First-principles data

| Crystal | Case | Method | Remark | ¹⁷O quadrupolar coupling constant C_Q [MHz] |
|---|---|---|---|---|
| amorphous oxide of In and Ga in the atomic ratio 3:1 | O atom (bonded to 4 In; 2.77 Å from the defect) at an O vacancy holding one H (charge +1; as H on metal; the missing O was bonded to 3 In and 1 Ga; nearest metals In at 2.0 Å, In at 2.1 Å, Ga at 2.1 Å, In at 2.7 Å and Ga at 3.7 Å) | HSE06 on r2SCAN geometries | such values missed their lab check; a learned potential made the glass | -2.91 |
| amorphous oxide of In and Ga in the atomic ratio 1:5 | O atom (bonded to 3 Ga at 1.83 to 2.04 Å) (the lower in coupling of 2 such), defect-free quenched configuration #3 | r2SCAN with semicore states | such values missed their lab check; a learned potential made the glass | 5.52 |
| In-Ga-Zn oxide (amorphous, 2:3:1 metal atomic ratio) | O atom (bonded to 2 In and 1 Zn at 1.88 to 2.16 Å), defect-free quenched configuration #5 | r2SCAN with semicore states | such values missed their lab check; a learned potential made the glass | 2.68 |
| In-Ga-Zn oxide (amorphous, 1:4:1 metal atomic ratio) | O atom (bonded to 3 In and 1 Ga; 3.61 Å from the defect) at interstitial H (charge -1; as a hydroxyl; nearest metals Ga at 2.2 Å, Ga at 2.7 Å, Ga at 2.7 Å, Ga at 2.8 Å and In at 3.0 Å) | HSE06 on r2SCAN geometries | such values missed their lab check; a learned potential made the glass; metals trap two of the electrons, and in HSE06 such forms are almost never as stable as charge +1; includes a lasting rearrangement of the glass | 2.88 |
| amorphous oxide of In and Zn in the atomic ratio 1:2 | O atom (bonded to 2 In and 2 Zn; 2.73 Å from the defect) at an O vacancy with one H 2.5 Å away (charge -1; as H on metal; the missing O was bonded to 1 In and 3 Zn; the metals nearest to the vacant site are In at 1.6 Å, Zn at 1.8 Å, Zn at 1.8 Å, Zn at 2.1 Å and In at 3.4 Å) | HSE06 on r2SCAN geometries | such values missed their lab check; a learned potential made the glass; it may ionize in a larger cell; metals trap two of the electrons, and in HSE06 such forms are almost never as stable as charge +1 | 2.07 |
| amorphous In-Zn oxide (In:Zn = 5:1) | O atom (bonded to 2 In and 2 Zn at 1.91 to 2.18 Å), defect-free, quenched sample 4 | LAK on r2SCAN geometries | such values missed their lab check; a learned potential made the glass; the sign means little, as η is near 1 | 2.21 |
| amorphous Ga-Zn oxide (Ga:Zn = 1:2) | O atom (bonded to 1 Ga and 3 Zn; 3.20 Å from the defect) at an O vacancy (charge 0; the missing O was bonded to 1 Ga and 3 Zn; nearest metals Zn at 1.4 Å, Ga at 1.7 Å, Zn at 1.9 Å, Zn at 2.4 Å and Zn at 3.4 Å) | LAK on r2SCAN geometries | such values missed their lab check; a learned potential made the glass | -3.48 |
| amorphous oxide of Ga and Zn in the atomic ratio 1:1 | O atom (bonded to 1 Ga and 3 Zn; 3.48 Å from the defect) at an O vacancy (charge +2; the missing O was bonded to 2 Ga and 1 Zn; nearest metals Zn at 2.1 Å, Ga at 2.1 Å, Ga at 2.5 Å, Ga at 3.1 Å and Ga at 3.7 Å) | HSE06 on r2SCAN geometries | such values missed their lab check; a learned potential made the glass; includes a lasting rearrangement of the glass | -3.24 |
| In-Ga-Zn oxide (amorphous, 1:3:6 metal atomic ratio) | O atom (bonded to 2 Ga and 1 Zn; 2.97 Å from the defect) at an O vacancy (charge 0; the missing O was bonded to 1 Ga and 3 Zn; nearest metals Ga at 1.6 Å, Zn at 1.6 Å, Zn at 2.1 Å, Zn at 2.4 Å and Ga at 3.4 Å) | HSE06 on r2SCAN geometries | such values missed their lab check; a learned potential made the glass | 5.18 |
| amorphous In-Ga-Zn oxide (In:Ga:Zn = 5:1:6) | O atom (bonded to 3 In at 2.05 to 2.16 Å), defect-free, quenched sample 5 | LAK on r2SCAN geometries | such values missed their lab check; a learned potential made the glass | 5.17 |
| In-Ga-Zn oxide (amorphous, 3:2:1 metal atomic ratio) | O atom (bonded to 2 In and 1 Ga; 3.37 Å from the defect) at an O vacancy holding two H (charge 0; as two H on metals; the missing O was bonded to 1 In, 1 Ga and 1 Zn; nearest metals Ga at 1.8 Å, Zn at 1.9 Å, In at 2.2 Å, Ga at 3.2 Å and Ga at 3.5 Å) | LAK on r2SCAN geometries | such values missed their lab check; a learned potential made the glass | 4.44 |
| amorphous oxide of In and Zn in the atomic ratio 1:5 | O atom (bonded to 2 In and 2 Zn; 3.93 Å from the defect) at an O vacancy with one H 2.7 Å away (charge -1; as H on metal; the missing O was bonded to 4 Zn; the metals nearest to the vacant site are Zn at 1.6 Å, Zn at 1.7 Å, Zn at 1.7 Å, Zn at 2.8 Å and Zn at 3.1 Å) | LAK on r2SCAN geometries | such values missed their lab check; a learned potential made the glass; metals trap two of the electrons, and in HSE06 such forms are almost never as stable as charge +1 | 1.31 |